Simulation summary

Q: What does LDA give for CdMnS2 (Cm) (uniaxially strained by +2.4% along [100], zero transverse strain)?
A: The electron effective mass is 0.22 m0.

Q: What does HSE give for Cr2Se3 (R-3) (+1.5% uniaxial deformation along [0001])?
A: The magnetic moment is 0.00 μB/atom.

Q: What does GGA-PBE give for ordered W0.5Mo0.5S1.75Se0.25 (P3m1) ((0001) plane strained biaxially by -1.5%) (remark: doubtful: the k-points may have missed a band edge, or a crossing of bands)?
A: The computed E_gap is 0.76 eV.

Task: estimate the GGA-PBEsol result for TaNbBi2O10 (Pm) (on the lattice of TaNbV2O10).
Answer: electron effective mass 0.60 m0